Simulation summary

crystal	case	theory	remark	net charge on Zn from ground-state IAO population analysis [e]
amorphous InGaZnO4 capped with amorphous SiO2	Zn atom (bonded to 4 O at 1.93 to 2.18 Å; 5.1 Å from the defect's centre; 2.1 Å into the amorphous SiO2 from the interface) at an O vacancy with added H (charge +3; 3.0 Å into the amorphous InGaZnO4 from the interface) in a stack	HSE06	one small model of the interface; includes a wider rearrangement of the stack; an unsure alignment; atoms move off their sites; the passivant doesn't stay bonded at the defect	1.55
amorphous InGaZn4O7 capped with amorphous HfO2	Zn atom (bonded to 3 O at 1.97 to 2.06 Å and 1 Zn at 2.79 Å; 1.8 Å from the defect's centre; 5.6 Å into the amorphous InGaZn4O7 from the interface) at an O vacancy (charge 0; 5.5 Å into the amorphous InGaZn4O7 from the interface) in a stack	HSE06	one small model of the interface	1.28